Computed values

When the neutral S vacancy (6-fold site) in monoclinic ordered PbS0.75Te0.25 (space group Cm, monoclinic) (32-atom cell) is calculated with r²SCAN+rVV10, the mean outward shift of the defect site's first shell of neighbours is -0.064 Å and the largest shift of a host atom is 0.522 Å.
When trigonal Ru10CuRh5Pt4 (space group P3m1, trigonal) (far pair) is calculated with r²SCAN, the density of states within about 0.4 eV of the Fermi level is 1.096 states/eV per atom.
When Pd incorporated on the Ni sublattice (8-fold site) in tetragonal Y2Ni3TiGe4 (space group P-4m2, tetragonal) (1 in 12) is calculated with GGA-PBEsol, the substitution energy is -0.6 eV.
When rhombohedral Hf3RhS6(11-20) (space group R-3, rhombohedral) (12.1 Å film) is calculated with HSE, the work function is 4.9 eV.
When the neutral As vacancy (site 2 of 4) in rhombohedral Ga7P3As4 (space group R3m, rhombohedral) (42-atom cell) is calculated with HLE16, the computed gap between filled and empty levels is 0.000 eV.
When the neutral Fr vacancy in cubic Fr2SiCl6 (space group Fm-3m, cubic) (36-atom cell) is calculated with r²SCAN, the mean outward shift of the defect site's first shell of neighbours is 0.026 Å and the largest shift of a host atom is 0.038 Å.
We ran GGA-PBEsol on a neutral Ge antisite on the Co site in rhombohedral Co3Ga3Ge (space group R-3m, rhombohedral) (28-atom cell, from the pure elements) and found that its formation energy is 2.6 eV.
When antifluorite Mg2C(110) (7.7 Å film) is calculated with SCAN (remark: doubtful: it includes the strain energy of another functional's geometry), the surface energy is 1.5 J/m².
We ran r²SCAN on Cl incorporated on the Te sublattice (next to 2 V and 1 Zr) in a sheet of Zr2VS4Te2 (1 in 6) (remark: doubtful) and found that its substitution energy is -2.1 eV.
We ran GGA-PBEsol on Ti5PtZn2 (space group I4/mmm) and found that its density of states within about 0.2 eV of the Fermi level is 1.126 states/eV per atom, its elastic constant C11 is 153.2 GPa, its elastic constant C12 is 151.7 GPa, its elastic constant C13 is 110.6 GPa, its elastic constant C33 is 216.7 GPa and its elastic constant C44 is 57.60 GPa.
When the (10-10) surface of Ba2Ag3In6 (space group P-62m) (22.3 Å film) is calculated with HSE (remark: doubtful), the density of states within about 0.2 eV of the Fermi level is 0.341 states/eV per atom.
When a slab model of the (10-10) surface of La3Pt2NiSn3 (about 13 Å thick (on the ordered crystal's own axes), with Lu for the outermost La) is calculated with GGA-PBEsol, the density of states within about 0.2 eV of the Fermi level is 0.546 states/eV per atom.